Simulation summary

Rh dissolved in tantalum(III) nitride (TaN) (P-62m, #189) (chemical potentials bounded by the elemental phases or spontaneous vacancy formation, competing compounds not considered) was studied in optB86b-vdW on r²SCAN geometries (remark: the same calculation in r2SCAN missed its lab check; may not be converged with the cell's size; this route is in doubt), where its equilibrium activation energy of diffusion by Ta vacancies, from its most stable site (Ta-rich) equals 6.36 eV and its equilibrium activation energy of diffusion by Ta vacancies, from its most stable site (N-rich) equals 3.68 eV.